| Formula | Symmetry | Case | experimental value | Method | Remark | Result |
|---|---|---|---|---|---|---|
| Cd4SSeTe2 | P3m1 | under uniaxial strain of -2% in the [0001] direction | - | WC | - | calculated Eg^dir 0.152 eV |
| TiTa3C4 | Pm-3m | - | - | MACE-MPA-0 (machine-learned potential) | - | formation enthalpy -0.7 eV atom⁻¹ |
| Ga8CuLu2 | P4/mmm | - | - | BLYP | - | atomic volume 20 Å³/atom |
| Na2H4NiSe2O10 | P-1 | (100)-plane biaxial strain: -2% | - | mBJ | - | magnetic moment per atom 0.1 μB/atom |
| Ru3O | P-31c | - | - | PBE | - | near-Fermi-level density of states (DOS, window half-width ≈ 0.4 eV) 0.780 states/eV per atom |
| K3Cl2Br | P-3m1 | (0001)-plane biaxial strain: +2% | - | CHGNet 0.3.0 (machine-learned potential) | - | atomic volume 30 Å³/atom |
| Ga4Fe | Im-3m | - | - | PBE+rVV10L | doubtful | formation enthalpy -0.1 eV atom⁻¹ |
| AuPt | P-6m2 | +2.25% (0001) biaxial strain, out-of-plane dimension fixed | - | revPBE | - | mean carrier speed at the Fermi energy 6.447 10⁵ m/s; strain energy Es 20.45 meV atom⁻¹; avg. in-plane stress (+ = tension) 7.945 GPa |
| Li2NbBiO6 | R3 | - | - | PBE | - | hole effective mass (harmonic mean over directions) 2.269 m_0 |
| SnHfSi2O8 | I-4m2 | - | - | SevenNet-l3i5 (machine-learned potential) | without LO-TO splitting | top zone-centre optical mode 968 cm^-1 |
| TiZrBiLiO6 | Cm | - | - | PBE | - | CBM effective mass 2.51 m_0 |
| AlB2-type NbB2 | P6/mmm | +2.4% biaxial strain in the (0001) plane | - | PBEsol | without LO-TO splitting | top zone-centre optical mode 719 cm^-1 |
| A-type Y2O3 | P-3m1 | (10-10)-plane biaxial strain: +1% | unstrained Y2O3 (bcc, Ia-3): density 5.03 g/cm³ | PBEsol | - | lattice constant c 5.841 angstrom; calculated density 5.614 g/cm3; ⟨dNN⟩ 2.249 angstrom; shortest O–X distance (X in the first shell) 2.186 angstrom; longest O bond length in the first coordination shell 2.581 angstrom; εzz (z normal to the (10-10) plane) -1.159 % |
| SiO2 | Ima2 | (001)-plane biaxial strain: +0.8% | SiO2 (amorphous): electron mass 0.5 m_e (film, tunnelling effective mass, thermally grown thin oxide, Fowler-Nordheim tunnelling) | WC | - | CBM effective mass 0.61 m_0 |
| CsRbZrCl6 | F-43m | - | - | PBE | - | average high-frequency dielectric constant 2.776; mean long-wavelength refractive index 1.666; Δn (ne − no) 0.000; min. optical phonon freq. at Γ (imag. as negative) 11.70 cm^-1 |
| Li5Sb | R32 | +1.6% biaxial strain in the (0001) plane | - | PET-MAD-S 1.6 (machine-learned potential) | - | strain energy Es 1.331 meV atom⁻¹; avg. in-plane stress (+ = tension) 0.713 GPa |